| Formula | Symmetry | System | Method | Remark | Result |
|---|---|---|---|---|---|
| Si2H6 adsorbate on non-crystalline HfO2 with an areal density of 6.7 OH groups per nm² | - | associative (non-dissociative) adsorption at 0.84 nm⁻² | HSE06-D3//r2SCAN+rVV10 | not checked against measurements; one small patch, and a learned potential made the glass | adsorption energy, negative when adsorption is favourable -0.79 eV |
| amorphous In-Ga-Zn oxide (In:Ga:Zn = 2:1:3) | - | O atom (bonded to 3 In and 1 Zn; 2.79 Å from the defect) at an O vacancy holding two H (charge 0; as two H on metals; the missing O was bonded to 1 In and 2 Zn; nearest metals Zn at 2.2 Å, In at 2.2 Å, Zn at 2.4 Å, In at 2.9 Å and Zn at 3.2 Å) | LAK on r2SCAN geometries | such values missed their lab check; a learned potential made the glass | ¹⁷O QCC (C_Q) 2.89 MHz |
| Ir(111) (clean surface) | - | In atom (in C2H6In; bonded to 2 C, and to 3 Ir of the surface) of the adsorbed product of the step InMe3 → InMe2* + Me*, surface coverage 0.98 nm⁻² | r2SCAN ΔSCF on r2SCAN+rVV10 geometries | its lab check passed, but had no case like this; its calibration, in a metal, may not carry over; the product may have lower forms | In 3d5/2 binding energy (referenced to the Fermi level, calibrated to one measured line) 443.40 eV |
| hydrogenated amorphous silicon, with 10% H (modelled as H12Si108) | - | reaction Si-Si + NH3 → Si-NH2 + H-Si of one molecule with one Si-Si bond, at one 2.49 Å bond picked for a low transition state, with the attacked Si bonded to 4 Si, and the leaving Si to 4 Si at angles of 82°, 111° and 132° to the bond, in the product | r2SCAN+rVV10 | a learned potential made the glass | atoms-in-molecules (AIM) charge on the Si undergoing attack 0.84 e; leaving Si Bader charge 0.53 e; Bader charge on the N atom of the molecule -1.60 e; AIM charge on the hydrogen atom being transferred -0.64 e |
| low-density amorphous InGaZnO4 (5.53 g/cm³) | - | O atom (bonded to 2 In and 1 Zn; 3.30 Å from the defect) at interstitial H (charge +1; as a hydroxyl; nearest metals Ga at 2.5 Å, In at 2.7 Å, In at 2.7 Å, In at 2.8 Å and Zn at 3.1 Å) | LAK on r2SCAN geometries | such values missed their lab check; a learned potential made the glass | ¹⁷O QCC (C_Q) 5.13 MHz |
| amorphous indium gallium zinc oxide with an atomic ratio of In:Ga:Zn = 3:1:2 | - | Zn atom (bonded to 4 O; 3.44 Å from the defect) at an O vacancy (charge +2; the missing O was bonded to 2 In and 1 Ga; nearest metals In at 2.3 Å, In at 2.4 Å, Ga at 2.6 Å, Zn at 3.4 Å and Ga at 3.5 Å) | r2SCAN | such values missed their lab check; a learned potential made the glass | nuclear quadrupole coupling constant C_Q of ⁶⁷Zn 23.6 MHz; asymmetry parameter of the nuclear quadrupole interaction 0.55 |
| Si(100)(2×1) with 0.5 ML OH and 0.5 ML H paired on each dimer, with OH confined to one side of the row | - | Hf atom (in Cl3Hf; bonded to 3 Cl, and to 2 O of the surface) of the adsorbed product of the step O-H* + HfCl4 → O-HfCl3* + HCl, surface coverage 0.85 nm⁻² | r2SCAN on r2SCAN+rVV10 geometries | the product may have lower forms | ground-state Bader charge of Hf 2.44 e |
| zinc-blende AlP | F-43m | Ga on Al's site, neutral, 1e20 defects/cm³ | r2SCAN + T-matrix and Boltzmann transport | this method missed its lab check | average phonon-defect scattering rate at 1 THz due to force-constant changes only 0.00086 ns⁻¹; average phonon-defect scattering rate at 1.5 THz due to force-constant changes only 0.0052 ns⁻¹; average phonon-defect scattering rate at 2 THz due to force-constant changes only 0.019 ns⁻¹; average phonon-defect scattering rate at 3 THz due to force-constant changes only 0.14 ns⁻¹; average phonon-defect scattering rate at 4 THz due to force-constant changes only 0.77 ns⁻¹; average phonon-defect scattering rate at 6 THz due to force-constant changes only 0.70 ns⁻¹ |
| initially clean anatase TiO2(101) after substitution of 0.9 O atoms per nm², each by 2 Br | - | reaction O(surface) + 2 HBr(g) → 2 Br(surface) + H2O(g), surface unit cell of 1.16 nm² | RPBE//r2SCAN+rVV10 | not checked against measurements | avg. reaction energy, zero to current coverage -0.34 eV |
| oxygen vacancy in amorphous In–Ga–Zn–O (In:Ga:Zn = 1:4:1) | - | number of atoms: 174, sample index: 7 | DD-PBE0 + transition-state theory with r2SCAN prefactors | a learned potential made the glass; not checked against measurements | lg(D / cm² s⁻¹) at 100 °C, Fermi level at EC, with trapping at charge 0 -38.1; lg(D / cm² s⁻¹) at 200 °C, Fermi level at EC, with trapping at charge 0 -30.3; lg(D / cm² s⁻¹) at 300 °C, Fermi level at EC, with trapping at charge 0 -25.2; lg(D / cm² s⁻¹) at 400 °C, Fermi level at EC, with trapping at charge 0 -21.6 |
| clean Si(001)-2×1 | - | reaction BH3(g) → BH2* + H* (dissociative adsorption; BH2 goes to the Ge atom and H to the Si atom) at the two atoms of one dimer (bare Si and bare Ge), 2.36 nm² cell | HSE06-D3(BJ)//r2SCAN+rVV10 | r2SCAN+rVV10 missed its lab check on barriers | activation barrier from the adsorbed state 0.11 eV; ΔE‡ measured from the infinitely separated reactants -1.69 eV |
| gaseous GeH3(vinyl)⁺ | - | doublet, cation of: vinylgermane | ωB97X-D3(BJ) | - | length of the shortest bond between central Ge and ligand H 1.519 Å; center-to-ligand d_max(Ge–H) 1.528 Å; distance from central Ge to ligand C 2.040 Å; smallest C–Ge–H bond angle 98 deg; θ_max(C–Ge–H) 105 deg; narrowest H–Ge–H angle 115 deg |
| amorphous Ga2O3 | - | O atom (neighbours Ga at 1.84 Å (which has 4 O), Ga at 1.87 Å (4 O), Ga at 2.22 Å (5 O); 2.76 Å from the defect) at an O vacancy holding one H (charge 0; as H on metal; the missing O was bonded to 3 Ga; nearest metals Ga at 1.8 Å, Ga at 2.0 Å, Ga at 2.1 Å, Ga at 3.2 Å and Ga at 3.4 Å) | LAK on r2SCAN geometries | a learned potential made the glass; this form is never the stable one in HSE06 | local s spin magnetization inside the PAW sphere 0.004 electrons; p-projected spin density integrated over the atomic PAW sphere 0.030 electrons |
| amorphous In-Ga-Zn oxide (In:Ga:Zn = 2:1:1) | - | O atom (neighbours Ga at 1.92 Å (which has 4 O), In at 2.11 Å (5 O), In at 2.25 Å (6 O), In at 2.45 Å (5 O)), defect-free, quenched sample 3, 1 eV broadening, energy scale calibrated to ZnO's measured peak | r2SCAN with a full core hole | such values missed their lab check; a learned potential made the glass | O K-edge onset energy (σ = 0.25 Mb) 532.07 eV; normalized first moment of the O K-edge XAS spectrum over 528–548 eV 538.26 eV; energy position of peak 1 of 4 in the O K-edge X-ray absorption near-edge structure 534.2 eV; O K-edge absorption peak energy (2nd of 4 peaks) 537.1 eV; energy position of peak 3 of 4 in the O K-edge absorption spectrum 539.3 eV; oxygen K-edge absorption peak energy (4th of 4 peaks) 541.6 eV |
| electron-induced heterolysis Bi(OH)3 → Bi(OH)2⁺ + OH⁻ in the gas phase | - | - | CCSD(T)//ωB97X-D3(BJ) | not checked against measurements | thermochemical reaction threshold ΔE(0 K) 9.10 eV |
| low-cristobalite SiO2 (101) facet terminated by single silanols at 4.9/nm² | - | Zr atom (in C4H13N2Zr; bonded to H and 2 N, and to 2 O of the surface) of the adsorbed product of the step O-Zr(NMe2)3* → O-ZrH(NMe2)2* + MeN=CH2 (earlier: Zr(NMe2)4 binds at O-H and loses NMe2 as HNMe2), surface coverage 0.61 nm⁻² | r2SCAN ΔSCF on r2SCAN+rVV10 geometries | its lab check passed, but had no case like this; its calibration, in a metal, may not carry over; the product may have lower forms; less sure for a transition metal in a compound | Zr 3d5/2 BE (vs. E_vac of the adsorbate-free surface, one-point calibration to experiment) 186.14 eV |
| cubic indium sesquioxide | - | carbon–aluminum defect pair (C_{O}–Al_{In}), charge +2, on the In site with 6 O at 2.13 to 2.23 Å, atom: O with 1 C at 1.29 Å and 2 In at 2.26 to 2.40 Å, 1.3 Å from the defect | PBEsol ΔSCF on r2SCAN geometries | such values missed their lab check; less sure, as charge may have moved towards the hole | O 1s core-level shift relative to the perfect crystal 2.89 eV |
| GaAs (gallium(III) arsenide) | - | vacancy–nitrogen defect pair (V_{Ga}–N_{As}), charge -1, spin 1, about Cs symmetry, nucleus: As with 3 Ga at 2.44 to 2.47 Å, 3.61 Å from the atom with the most spin | r2SCAN on HSE06 geometries | - | eQV_zz/h at the ⁷⁵As nucleus 39.2 MHz; spin density integrated over the atom's Voronoi cell 0.240 electrons |
| Si(100)-(2×1), with one H on each dimer atom versus amorphous SiO2 with 4.1 OH per nm² | - | initial uptake of tricarbonyl(trimethylenemethane)ruthenium after the inhibitor acetic acid (100 Pa; a full layer wherever it stays), precursor at 10 Pa | transition-state theory on r2SCAN+rVV10 (no better than guessing on published processes) | this method missed its lab check on sticking probabilities; first steps on ideal surfaces, not a film's selectivity; one patch of a glass that a learned potential made; the reference surface relaxed to a lower form; the slab has a lower form; this approach missed its lab check on selectivity; uptake on H-terminated Si is rough; uptake on SiO2 may be too high | base-10 logarithm of the ratio of uptake rates on H-passivated Si versus SiO2 at 150 °C 3.4; base-10 logarithm of the ratio of uptake rates on H-passivated Si versus SiO2 at 250 °C 3.2 |
| reaction MoHCp2* → MoCp2* + H* on Mo/Si-terminated tetragonal MoSi2(110) | - | - | harmonic transition-state theory on rev-vdW-DF2 | this method missed its lab check on barriers | log10 kf(200 °C) in s⁻¹ 7.7; log10 kf(300 °C) in s⁻¹ 8.7; log10 kf(400 °C) in s⁻¹ 9.4; log10 kb (s⁻¹ per site, unit coverages) at 300 °C 8.3 |
| the gas-phase ion-pair formation e⁻ + B2(OH)4 → HOB(OH)B(O)OH⁺ (rearranged) + H⁻ + e⁻ | - | parent molecule: tetrahydroxydiboron | B2GP-PLYP-D3(BJ)//ωB97X-D3(BJ) | not checked against measurements | thermochemical reaction threshold ΔE(0 K) 8.83 eV |
| unmodified molybdenum (110) | - | ordered monolayer of the alkyne C8H6 (R-C≡CH → RCC* + ½ H2, R = phenyl), grafting density 3.58 molecules/nm², 1 per simulation cell | rev-vdW-DF2 | this kind of calculation missed its lab check; such tilts were far too large | chain tilt angle from the surface normal 33 deg |
| gaseous AlMe2Cl(AsH3) | - | - | PBE0-D3(BJ) | - | d(Al-C), centre to ligand 1.953 Å; d(Al-Cl), centre to ligand 2.152 Å; d(Al-As), centre to ligand 2.681 Å; central Al atomic charge from intrinsic atomic orbitals 0.96 e; net Bader charge on the Al center 2.32 e |
| bare Cu(111) slab | - | full inhibitor layer of 1,2-ethanedithiol (bound by ethanedithiol → C2H5S2* + ½ H2), A = 1.48 nm², θ = 6.1 molecules nm⁻² | optB88-vdW//r2SCAN+rVV10 | r2SCAN+rVV10 missed its lab check on layers' densities and losses | mean ΔE_rxn per molecule -1.36 eV; ΔEr of re-attaching the weakest-held molecule -1.63 eV |